Simulation summary

Calculations on an O atom (neighbours Ga at 1.82 Å (which has 4 O), Ga at 1.91 Å (4 O), Ga at 1.92 Å (4 O); 1.84 Å from the defect) at an O vacancy (charge +2; the missing O was bonded to 1 In and 2 Ga; nearest metals Ga at 1.9 Å, Ga at 2.2 Å, In at 2.7 Å, Ga at 3.2 Å and Zn at 3.5 Å) in low-density amorphous InGaZnO4 (5.24 g/cm³) (1 eV line broadening, absolute energy scale set by the measured peak of ZnO) with r²SCAN with a full core hole (remark: such values missed their lab check; a learned potential made the glass) yield an O K-edge absorption threshold (taken at a cross-section of 0.25 Mb) of 532.38 eV, an absorption-weighted mean photon energy ⟨E⟩ at the O K edge from 528 to 548 eV of 539.06 eV, an energy of the 1st of 4 peaks in the oxygen K-edge X-ray absorption spectrum of 533.6 eV, an energy of the 2nd of 4 peaks in the O K-edge XANES of 535.3 eV, a photon energy at the 3rd of 4 O K-edge absorption maxima of 538.8 eV and an energy of the 4th of 4 peaks in the oxygen K-edge X-ray absorption spectrum of 541.9 eV.

With LAK with a full core hole on r²SCAN geometries, we obtain for an O atom (of a hydroxyl; neighbours In at 2.25 Å (which has 5 O), In at 2.29 Å (6 O), In at 2.32 Å (6 O); H at 0.971 Å; 0.97 Å from the defect) at interstitial H (charge +1; as a hydroxyl; nearest metals Zn at 2.4 Å, In at 2.6 Å, Zn at 2.8 Å, In at 2.9 Å and In at 2.9 Å) in a-InZnO (In:Zn = 2:1) (1 eV line broadening, absolute energy scale set by the measured peak of ZnO) (remark: such values missed their lab check; a learned potential made the glass) an O K-edge absorption threshold (taken at a cross-section of 0.25 Mb) of 533.42 eV, an absorption-weighted mean photon energy ⟨E⟩ at the O K edge from 528 to 548 eV of 539.15 eV, an energy of the 1st of 3 peaks in the oxygen K-edge X-ray absorption spectrum of 535.2 eV, an energy of the 2nd of 3 peaks in the O K-edge XANES of 538.2 eV and a photon energy at the 3rd of 3 O K-edge absorption maxima of 544.1 eV.

With LAK with a full core hole on r²SCAN geometries, we obtain for an O atom (neighbours In at 2.08 Å (which has 4 O), In at 2.10 Å (6 O), In at 2.11 Å (5 O), In at 2.23 Å (6 O); 2.82 Å from the defect) at an O vacancy (charge +2; the missing O was bonded to 4 In; nearest metals In at 2.4 Å, In at 2.6 Å, In at 2.6 Å, In at 2.7 Å and Ga at 3.8 Å) in amorphous In-Ga-Zn-O (In:Ga:Zn = 3:2:1) (1 eV line broadening, absolute energy scale set by the measured peak of ZnO) (remark: such values missed their lab check; a learned potential made the glass) an O K-edge absorption threshold (taken at a cross-section of 0.25 Mb) of 531.75 eV, an absorption-weighted mean photon energy ⟨E⟩ at the O K edge from 528 to 548 eV of 538.67 eV, an energy of the 1st of 4 peaks in the oxygen K-edge X-ray absorption spectrum of 534.2 eV, an energy of the 2nd of 4 peaks in the O K-edge XANES of 536.0 eV, a photon energy at the 3rd of 4 O K-edge absorption maxima of 537.4 eV and an energy of the 4th of 4 peaks in the oxygen K-edge X-ray absorption spectrum of 540.3 eV.

Calculations on an O atom (neighbours Ga at 1.86 Å (which has 4 O), Ga at 2.06 Å (6 O), In at 2.20 Å (5 O), In at 2.23 Å (5 O)) in amorphous In-Ga-Zn oxide (In:Ga:Zn = 2:3:1) (defect-free, quenched sample 4, 1 eV broadening, energy scale calibrated to ZnO's measured peak) with LAK with a full core hole on r²SCAN geometries (remark: such values missed their lab check; a learned potential made the glass) yield an O K-edge absorption threshold (taken at a cross-section of 0.25 Mb) of 532.23 eV, an absorption-weighted mean photon energy ⟨E⟩ at the O K edge from 528 to 548 eV of 538.57 eV, an energy of the 1st of 3 peaks in the oxygen K-edge X-ray absorption spectrum of 533.5 eV, an energy of the 2nd of 3 peaks in the O K-edge XANES of 537.8 eV and a photon energy at the 3rd of 3 O K-edge absorption maxima of 544.7 eV.

Calculations on a random O atom in a-InZnO (In:Zn = 1:1) (defect-free) with r²SCAN with half a core hole (remark: such values missed their lab check; a learned potential made the glass) yield a mean O K-edge absorption onset over 56 sites (cross-section threshold 0.25 Mb, 1 eV broadening, calibrated to the measured ZnO peak) of 531.48 eV, a minimum O K-edge absorption onset over 56 sites (cross-section threshold 0.25 Mb, 1 eV broadening, calibrated to the measured ZnO peak) of 530.56 eV, an upper end of the range of oxygen K-edge onsets across 56 sites (defined at 0.25 Mb, 1 eV spectral broadening, energy axis calibrated with the measured ZnO peak) of 532.22 eV, a 1σ spread in the O K-edge onset energy across 56 sites of 0.40 eV, a mean O K-edge absorption threshold energy over the 3 sites coordinated to 2 In and 1 Zn (defined at 0.25 Mb, 1 eV broadening, energy axis calibrated on the measured ZnO peak) of 530.80 eV and a mean O K-edge absorption threshold energy over the 20 sites coordinated to 2 In and 2 Zn (defined at 0.25 Mb, 1 eV broadening, energy axis calibrated on the measured ZnO peak) of 531.63 eV.

Calculations on an O atom (of a hydroxyl; neighbours Ga at 1.91 Å (which has 4 O), Ga at 1.97 Å (5 O); H at 0.999 Å; 1.0 Å from the defect) at interstitial H (charge +1; as a hydroxyl; nearest metals Ga at 2.3 Å, Ga at 2.4 Å, Ga at 2.5 Å, In at 3.1 Å and In at 3.2 Å) in a-InGaO (In:Ga = 1:5) (1 eV line broadening, absolute energy scale set by the measured peak of ZnO) with r²SCAN with half a core hole (remark: such values missed their lab check; a learned potential made the glass) yield an O K-edge absorption threshold (taken at a cross-section of 0.25 Mb) of 534.32 eV, an absorption-weighted mean photon energy ⟨E⟩ at the O K edge from 528 to 548 eV of 540.35 eV, an energy of the 1st of 2 peaks in the oxygen K-edge X-ray absorption spectrum of 536.3 eV and an energy of the 2nd of 2 peaks in the O K-edge XANES of 540.2 eV.

With r²SCAN with a full core hole, we obtain for an O atom (neighbours In at 2.17 Å (which has 6 O), In at 2.19 Å (5 O), In at 2.25 Å (5 O), In at 2.41 Å (6 O); 1.79 Å from the defect) at an O vacancy (charge +2; the missing O was bonded to 4 In; nearest metals In at 2.1 Å, In at 2.2 Å, In at 2.3 Å, In at 2.3 Å and In at 3.4 Å) in a-InZnO (In:Zn = 5:1) (1 eV line broadening, absolute energy scale set by the measured peak of ZnO) (remark: such values missed their lab check; a learned potential made the glass; includes a lasting rearrangement of the glass) an O K-edge absorption threshold (taken at a cross-section of 0.25 Mb) of 531.32 eV, an absorption-weighted mean photon energy ⟨E⟩ at the O K edge from 528 to 548 eV of 537.69 eV, an energy of the 1st of 2 peaks in the oxygen K-edge X-ray absorption spectrum of 533.0 eV and an energy of the 2nd of 2 peaks in the O K-edge XANES of 537.1 eV.

Calculations on an O atom (neighbours Ga at 1.82 Å (which has 4 O), Zn at 1.95 Å (4 O), Ga at 2.01 Å (4 O); 2.88 Å from the defect) at an O vacancy (charge 0; the missing O was bonded to 3 Ga; nearest metals Ga at 1.5 Å, Ga at 1.5 Å, Ga at 2.0 Å, Ga at 3.2 Å and Zn at 3.3 Å) in a-GaZnO (Ga:Zn = 5:1) (1 eV line broadening, absolute energy scale set by the measured peak of ZnO) with r²SCAN with a full core hole (remark: such values missed their lab check; a learned potential made the glass) yield an O K-edge absorption threshold (taken at a cross-section of 0.25 Mb) of 531.78 eV, an absorption-weighted mean photon energy ⟨E⟩ at the O K edge from 528 to 548 eV of 538.26 eV, an energy of the 1st of 2 peaks in the oxygen K-edge X-ray absorption spectrum of 535.2 eV and an energy of the 2nd of 2 peaks in the O K-edge XANES of 539.0 eV.

Calculations on an O atom (neighbours In at 2.11 Å (which has 5 O), In at 2.11 Å (5 O), In at 2.12 Å (5 O); 2.59 Å from the defect) at an O vacancy (charge +2; the missing O was bonded to 4 In; nearest metals In at 2.3 Å, In at 2.5 Å, In at 2.6 Å, Zn at 3.2 Å and In at 3.4 Å) in amorphous In-Ga-Zn-O (In:Ga:Zn = 4:2:3) (1 eV line broadening, absolute energy scale set by the measured peak of ZnO) with LAK with a full core hole on r²SCAN geometries (remark: such values missed their lab check; a learned potential made the glass) yield an O K-edge absorption threshold (taken at a cross-section of 0.25 Mb) of 531.11 eV, an absorption-weighted mean photon energy ⟨E⟩ at the O K edge from 528 to 548 eV of 538.12 eV, an energy of the 1st of 3 peaks in the oxygen K-edge X-ray absorption spectrum of 532.3 eV, an energy of the 2nd of 3 peaks in the O K-edge XANES of 537.5 eV and a photon energy at the 3rd of 3 O K-edge absorption maxima of 539.7 eV.

Calculations on an O atom (neighbours Zn at 1.93 Å (which has 4 O), In at 2.05 Å (5 O), In at 2.13 Å (6 O); 3.23 Å from the defect) at an O vacancy (charge +2; the missing O was bonded to 3 Zn; nearest metals Zn at 2.1 Å, Zn at 2.2 Å, Zn at 2.8 Å, Zn at 2.8 Å and Zn at 3.2 Å) in a-InZnO (In:Zn = 1:2) (1 eV line broadening, absolute energy scale set by the measured peak of ZnO) with r²SCAN with half a core hole (remark: such values missed their lab check; a learned potential made the glass) yield an O K-edge absorption threshold (taken at a cross-section of 0.25 Mb) of 531.04 eV, an absorption-weighted mean photon energy ⟨E⟩ at the O K edge from 528 to 548 eV of 538.69 eV, an energy of the 1st of 4 peaks in the oxygen K-edge X-ray absorption spectrum of 532.8 eV, an energy of the 2nd of 4 peaks in the O K-edge XANES of 535.8 eV, a photon energy at the 3rd of 4 O K-edge absorption maxima of 538.7 eV and an energy of the 4th of 4 peaks in the oxygen K-edge X-ray absorption spectrum of 542.9 eV.

Calculations on an O atom (of a hydroxyl; neighbours Ga at 1.88 Å (which has 4 O), In at 2.21 Å (6 O); H at 1.000 Å; 1.0 Å from the defect) at interstitial H (charge +1; as a hydroxyl; nearest metals Ga at 2.3 Å, In at 2.6 Å, Ga at 2.8 Å, Ga at 2.8 Å and Ga at 2.9 Å) in amorphous In-Ga-Zn oxide (In:Ga:Zn = 1:2:1) (1 eV broadening, energy scale calibrated to ZnO's measured peak) with r²SCAN with half a core hole (remark: such values missed their lab check; a learned potential made the glass) yield an O K-edge absorption threshold (taken at a cross-section of 0.25 Mb) of 533.74 eV, an absorption-weighted mean photon energy ⟨E⟩ at the O K edge from 528 to 548 eV of 540.13 eV, an energy of the 1st of 3 peaks in the oxygen K-edge X-ray absorption spectrum of 535.7 eV, an energy of the 2nd of 3 peaks in the O K-edge XANES of 538.0 eV and a photon energy at the 3rd of 3 O K-edge absorption maxima of 540.6 eV.

With LAK with a full core hole on r²SCAN geometries, we obtain for an O atom (of a hydroxyl; neighbours Ga at 1.87 Å (which has 4 O), In at 2.18 Å (5 O); H at 0.990 Å; 0.99 Å from the defect) at interstitial H (charge +1; as a hydroxyl; nearest metals In at 2.5 Å, Ga at 2.5 Å, Zn at 2.9 Å, In at 2.9 Å and In at 3.1 Å) in amorphous In-Ga-Zn-O (In:Ga:Zn = 5:1:3) (1 eV line broadening, absolute energy scale set by the measured peak of ZnO) (remark: such values missed their lab check; a learned potential made the glass; includes a lasting rearrangement of the glass) an O K-edge absorption threshold (taken at a cross-section of 0.25 Mb) of 533.70 eV, an absorption-weighted mean photon energy ⟨E⟩ at the O K edge from 528 to 548 eV of 539.50 eV, an energy of the 1st of 3 peaks in the oxygen K-edge X-ray absorption spectrum of 537.6 eV, an energy of the 2nd of 3 peaks in the O K-edge XANES of 540.2 eV and a photon energy at the 3rd of 3 O K-edge absorption maxima of 542.8 eV.

With LAK with a full core hole on r²SCAN geometries, we obtain for an O atom (neighbours Zn at 1.96 Å (which has 4 O), Zn at 2.00 Å (4 O), Zn at 2.12 Å (4 O), In at 2.24 Å (6 O)) in a-InZnO (In:Zn = 1:5) (defect-free, melt-quenched sample 6, broadened by 1 eV, energy scale aligned to the experimental peak of ZnO) (remark: such values missed their lab check; a learned potential made the glass) an O K-edge absorption threshold (taken at a cross-section of 0.25 Mb) of 531.35 eV, an absorption-weighted mean photon energy ⟨E⟩ at the O K edge from 528 to 548 eV of 538.34 eV, an energy of the 1st of 2 peaks in the oxygen K-edge X-ray absorption spectrum of 533.2 eV and an energy of the 2nd of 2 peaks in the O K-edge XANES of 539.0 eV.

Calculations on an O atom (of a hydroxyl; neighbours Zn at 2.02 Å (which has 4 O), Zn at 2.11 Å (5 O), Zn at 2.12 Å (4 O); H at 0.968 Å; 0.97 Å from the defect) at interstitial H (charge +1; as a hydroxyl; nearest metals Zn at 2.3 Å, Zn at 2.4 Å, Zn at 2.5 Å, Zn at 2.7 Å and Zn at 2.7 Å) in a-GaZnO (Ga:Zn = 1:5) (1 eV line broadening, absolute energy scale set by the measured peak of ZnO) with r²SCAN with a full core hole (remark: such values missed their lab check; a learned potential made the glass; includes a lasting rearrangement of the glass) yield an O K-edge absorption threshold (taken at a cross-section of 0.25 Mb) of 533.34 eV, an absorption-weighted mean photon energy ⟨E⟩ at the O K edge from 528 to 548 eV of 539.41 eV, an energy of the 1st of 2 peaks in the oxygen K-edge X-ray absorption spectrum of 535.4 eV and an energy of the 2nd of 2 peaks in the O K-edge XANES of 540.4 eV.

With r²SCAN with a full core hole, we obtain for an O atom (neighbours Zn at 2.06 Å (which has 3 O), In at 2.12 Å (5 O), In at 2.17 Å (5 O), In at 2.33 Å (6 O); 2.72 Å from the defect) at an O vacancy (charge 0; the missing O was bonded to 1 In and 3 Zn; nearest metals Zn at 1.6 Å, Zn at 1.8 Å, Zn at 1.8 Å, In at 2.6 Å and Zn at 3.1 Å) in amorphous In-Zn oxide (In:Zn = 1:3) (1 eV broadening, energy scale calibrated to ZnO's measured peak) (remark: such values missed their lab check; a learned potential made the glass) an O K-edge absorption threshold (taken at a cross-section of 0.25 Mb) of 531.22 eV, an absorption-weighted mean photon energy ⟨E⟩ at the O K edge from 528 to 548 eV of 538.27 eV, an energy of the 1st of 3 peaks in the oxygen K-edge X-ray absorption spectrum of 532.9 eV, an energy of the 2nd of 3 peaks in the O K-edge XANES of 535.9 eV and a photon energy at the 3rd of 3 O K-edge absorption maxima of 540.6 eV.

With LAK with a full core hole on r²SCAN geometries, we obtain for an O atom (neighbours Ga at 1.82 Å (which has 4 O), Zn at 1.93 Å (4 O), Ga at 1.93 Å (4 O); 2.91 Å from the defect) at an O vacancy (charge 0; the missing O was bonded to 2 In and 1 Ga; nearest metals Ga at 1.5 Å, In at 1.7 Å, In at 2.2 Å, Ga at 3.3 Å and Ga at 3.5 Å) in amorphous In-Ga-Zn-O (In:Ga:Zn = 1:1:2) (1 eV line broadening, absolute energy scale set by the measured peak of ZnO) (remark: such values missed their lab check; a learned potential made the glass) an O K-edge absorption threshold (taken at a cross-section of 0.25 Mb) of 532.05 eV, an absorption-weighted mean photon energy ⟨E⟩ at the O K edge from 528 to 548 eV of 538.78 eV, an energy of the 1st of 2 peaks in the oxygen K-edge X-ray absorption spectrum of 535.9 eV and an energy of the 2nd of 2 peaks in the O K-edge XANES of 541.9 eV.

Calculations on an O atom (neighbours Ga at 1.85 Å (which has 5 O), Ga at 1.93 Å (5 O), In at 2.18 Å (5 O)) in a-InGaO (In:Ga = 1:2) (defect-free, melt-quenched sample 1, broadened by 1 eV, energy scale aligned to the experimental peak of ZnO) with r²SCAN with half a core hole (remark: such values missed their lab check; a learned potential made the glass) yield an O K-edge absorption threshold (taken at a cross-section of 0.25 Mb) of 532.37 eV, an absorption-weighted mean photon energy ⟨E⟩ at the O K edge from 528 to 548 eV of 538.98 eV, an energy of the 1st of 3 peaks in the oxygen K-edge X-ray absorption spectrum of 535.6 eV, an energy of the 2nd of 3 peaks in the O K-edge XANES of 539.9 eV and a photon energy at the 3rd of 3 O K-edge absorption maxima of 545.5 eV.

Calculations on an O atom (neighbours Ga at 1.82 Å (which has 4 O), Ga at 1.88 Å (5 O), Zn at 2.06 Å (5 O)) in amorphous In-Ga-Zn-O (In:Ga:Zn = 1:4:1) (defect-free, melt-quenched sample 8, broadened by 1 eV, energy scale aligned to the experimental peak of ZnO) with r²SCAN with a full core hole (remark: such values missed their lab check; a learned potential made the glass) yield an O K-edge absorption threshold (taken at a cross-section of 0.25 Mb) of 532.23 eV, an absorption-weighted mean photon energy ⟨E⟩ at the O K edge from 528 to 548 eV of 538.80 eV, an energy of the 1st of 2 peaks in the oxygen K-edge X-ray absorption spectrum of 535.0 eV and an energy of the 2nd of 2 peaks in the O K-edge XANES of 538.1 eV.

Calculations on an O atom (neighbours Ga at 1.89 Å (which has 5 O), In at 2.07 Å (5 O), In at 2.13 Å (6 O)) in amorphous In-Ga-Zn-O (In:Ga:Zn = 2:1:3) (defect-free, melt-quenched sample 4, broadened by 1 eV, energy scale aligned to the experimental peak of ZnO) with r²SCAN with a full core hole (remark: such values missed their lab check; a learned potential made the glass) yield an O K-edge absorption threshold (taken at a cross-section of 0.25 Mb) of 532.12 eV, an absorption-weighted mean photon energy ⟨E⟩ at the O K edge from 528 to 548 eV of 538.64 eV, an energy of the 1st of 2 peaks in the oxygen K-edge X-ray absorption spectrum of 534.3 eV and an energy of the 2nd of 2 peaks in the O K-edge XANES of 538.0 eV.

With r²SCAN with half a core hole, we obtain for an O atom (neighbours Zn at 1.93 Å (which has 4 O), Zn at 1.97 Å (4 O), Zn at 2.01 Å (5 O), Zn at 2.01 Å (4 O)) in amorphous In-Ga-Zn-O (In:Ga:Zn = 1:1:4) (defect-free, melt-quenched sample 5, broadened by 1 eV, energy scale aligned to the experimental peak of ZnO) (remark: such values missed their lab check; a learned potential made the glass) an O K-edge absorption threshold (taken at a cross-section of 0.25 Mb) of 531.57 eV, an absorption-weighted mean photon energy ⟨E⟩ at the O K edge from 528 to 548 eV of 539.26 eV, an energy of the 1st of 3 peaks in the oxygen K-edge X-ray absorption spectrum of 533.4 eV, an energy of the 2nd of 3 peaks in the O K-edge XANES of 536.8 eV and a photon energy at the 3rd of 3 O K-edge absorption maxima of 541.7 eV.

With r²SCAN with half a core hole, we obtain for an O atom (neighbours Ga at 1.88 Å (which has 4 O), Zn at 2.01 Å (4 O), Zn at 2.04 Å (4 O), Zn at 2.07 Å (4 O); 3.14 Å from the defect) at an O vacancy (charge +2; the missing O was bonded to 2 Ga and 1 Zn; nearest metals Ga at 3.0 Å, Zn at 3.0 Å, Ga at 3.0 Å, Ga at 3.0 Å and Ga at 3.7 Å) in a-GaZnO (Ga:Zn = 1:1) (1 eV line broadening, absolute energy scale set by the measured peak of ZnO) (remark: such values missed their lab check; a learned potential made the glass; includes a lasting rearrangement of the glass) an O K-edge absorption threshold (taken at a cross-section of 0.25 Mb) of 532.52 eV, an absorption-weighted mean photon energy ⟨E⟩ at the O K edge from 528 to 548 eV of 538.84 eV and an O K-edge NEXAFS peak energy (sole peak) of 535.8 eV.

With r²SCAN with a full core hole, we obtain for an O atom (neighbours Ga at 1.81 Å (which has 4 O), Zn at 1.91 Å (4 O), Zn at 1.93 Å (4 O); 3.76 Å from the defect) at an O vacancy (charge 0; the missing O was bonded to 2 Ga and 1 Zn; nearest metals Ga at 1.6 Å, Ga at 1.6 Å, Zn at 2.9 Å, Zn at 3.4 Å and Zn at 3.4 Å) in a-GaZnO (Ga:Zn = 1:2) (1 eV line broadening, absolute energy scale set by the measured peak of ZnO) (remark: such values missed their lab check; a learned potential made the glass; includes a lasting rearrangement of the glass) an O K-edge absorption threshold (taken at a cross-section of 0.25 Mb) of 532.40 eV, an absorption-weighted mean photon energy ⟨E⟩ at the O K edge from 528 to 548 eV of 538.69 eV, an energy of the 1st of 2 peaks in the oxygen K-edge X-ray absorption spectrum of 535.5 eV and an energy of the 2nd of 2 peaks in the O K-edge XANES of 543.4 eV.

Calculations on an O atom (of a hydroxyl; neighbours In at 2.17 Å (which has 6 O), In at 2.21 Å (5 O), In at 2.38 Å (6 O); H at 0.971 Å; 0.97 Å from the defect) at interstitial H (charge +1; as a hydroxyl; nearest metals In at 2.7 Å, In at 2.7 Å, In at 2.7 Å, In at 3.2 Å and In at 3.8 Å) in non-crystalline In2O3 (1 eV line broadening, absolute energy scale set by the measured peak of ZnO) with LAK with a full core hole on r²SCAN geometries (remark: such values missed their lab check; a learned potential made the glass; the structure isn't a minimum in HSE06) yield an O K-edge absorption threshold (taken at a cross-section of 0.25 Mb) of 533.53 eV, an absorption-weighted mean photon energy ⟨E⟩ at the O K edge from 528 to 548 eV of 539.22 eV, an energy of the 1st of 3 peaks in the oxygen K-edge X-ray absorption spectrum of 535.5 eV, an energy of the 2nd of 3 peaks in the O K-edge XANES of 539.2 eV and a photon energy at the 3rd of 3 O K-edge absorption maxima of 544.2 eV.

With r²SCAN with half a core hole, we obtain for the mean spectrum of 8 random O atoms in amorphous In-Ga-Zn-O (In:Ga:Zn = 1:3:6) (defect-free, melt-quenched sample 6, broadened by 1 eV, energy scale aligned to the experimental peak of ZnO) (remark: such values missed their lab check; a learned potential made the glass) an O K-edge absorption threshold (taken at a cross-section of 0.25 Mb) of 532.22 eV, an absorption-weighted mean photon energy ⟨E⟩ at the O K edge from 528 to 548 eV of 538.90 eV and an O K-edge NEXAFS peak energy (sole peak) of 537.0 eV.

Calculations on an O atom (of a hydroxyl; neighbours Ga at 1.83 Å (which has 4 O), In at 2.16 Å (6 O), In at 2.26 Å (7 O); H at 1.110 Å; 1.11 Å from the defect) at interstitial H (charge +1; as a hydroxyl; nearest metals Ga at 2.4 Å, Ga at 2.5 Å, In at 2.6 Å, In at 2.6 Å and In at 2.7 Å) in a-InGaO (In:Ga = 1:1) (1 eV line broadening, absolute energy scale set by the measured peak of ZnO) with LAK with a full core hole on r²SCAN geometries (remark: such values missed their lab check; a learned potential made the glass) yield an O K-edge absorption threshold (taken at a cross-section of 0.25 Mb) of 533.52 eV, an absorption-weighted mean photon energy ⟨E⟩ at the O K edge from 528 to 548 eV of 540.05 eV, an energy of the 1st of 2 peaks in the oxygen K-edge X-ray absorption spectrum of 535.1 eV and an energy of the 2nd of 2 peaks in the O K-edge XANES of 541.2 eV.

With LAK with a full core hole on r²SCAN geometries, we obtain for an O atom (neighbours Ga at 1.84 Å (which has 4 O), Zn at 1.92 Å (4 O), In at 2.20 Å (6 O)) in amorphous In-Ga-Zn oxide (In:Ga:Zn = 2:2:1) (defect-free, quenched sample 7, 1 eV broadening, energy scale calibrated to ZnO's measured peak) (remark: such values missed their lab check; a learned potential made the glass) an O K-edge absorption threshold (taken at a cross-section of 0.25 Mb) of 531.80 eV, an absorption-weighted mean photon energy ⟨E⟩ at the O K edge from 528 to 548 eV of 538.83 eV, an energy of the 1st of 4 peaks in the oxygen K-edge X-ray absorption spectrum of 533.5 eV, an energy of the 2nd of 4 peaks in the O K-edge XANES of 536.9 eV, a photon energy at the 3rd of 4 O K-edge absorption maxima of 539.2 eV and an energy of the 4th of 4 peaks in the oxygen K-edge X-ray absorption spectrum of 547.1 eV.

Calculations on an O atom (neighbours Ga at 1.82 Å (which has 5 O), Ga at 1.96 Å (6 O), In at 2.13 Å (6 O), In at 2.38 Å (6 O)) in amorphous In-Ga oxide (In:Ga = 3:1) (defect-free, quenched sample 8, 1 eV broadening, energy scale calibrated to ZnO's measured peak) with LAK with a full core hole on r²SCAN geometries (remark: such values missed their lab check; a learned potential made the glass) yield an O K-edge absorption threshold (taken at a cross-section of 0.25 Mb) of 532.68 eV, an absorption-weighted mean photon energy ⟨E⟩ at the O K edge from 528 to 548 eV of 538.85 eV, an energy of the 1st of 3 peaks in the oxygen K-edge X-ray absorption spectrum of 534.6 eV, an energy of the 2nd of 3 peaks in the O K-edge XANES of 537.3 eV and a photon energy at the 3rd of 3 O K-edge absorption maxima of 541.4 eV.

With LAK with a full core hole on r²SCAN geometries, we obtain for an O atom (of a hydroxyl; neighbours In at 2.27 Å (which has 5 O), In at 2.28 Å (5 O), In at 2.29 Å (6 O); H at 0.967 Å; 0.97 Å from the defect) at interstitial H (charge +1; as a hydroxyl; nearest metals In at 2.5 Å, Ga at 2.6 Å, In at 2.7 Å, In at 2.7 Å and In at 2.7 Å) in amorphous In-Ga-Zn-O (In:Ga:Zn = 3:1:1) (1 eV line broadening, absolute energy scale set by the measured peak of ZnO) (remark: such values missed their lab check; a learned potential made the glass) an O K-edge absorption threshold (taken at a cross-section of 0.25 Mb) of 532.98 eV, an absorption-weighted mean photon energy ⟨E⟩ at the O K edge from 528 to 548 eV of 539.21 eV, an energy of the 1st of 3 peaks in the oxygen K-edge X-ray absorption spectrum of 534.7 eV, an energy of the 2nd of 3 peaks in the O K-edge XANES of 538.9 eV and a photon energy at the 3rd of 3 O K-edge absorption maxima of 542.9 eV.

Calculations on an O atom (neighbours Ga at 1.84 Å (which has 4 O), Zn at 1.95 Å (4 O), Ga at 1.96 Å (5 O)) in a-GaZnO (Ga:Zn = 2:1) (defect-free, melt-quenched sample 8, broadened by 1 eV, energy scale aligned to the experimental peak of ZnO) with LAK with a full core hole on r²SCAN geometries (remark: such values missed their lab check; a learned potential made the glass) yield an O K-edge absorption threshold (taken at a cross-section of 0.25 Mb) of 532.21 eV, an absorption-weighted mean photon energy ⟨E⟩ at the O K edge from 528 to 548 eV of 538.67 eV, an energy of the 1st of 2 peaks in the oxygen K-edge X-ray absorption spectrum of 533.9 eV and an energy of the 2nd of 2 peaks in the O K-edge XANES of 538.3 eV.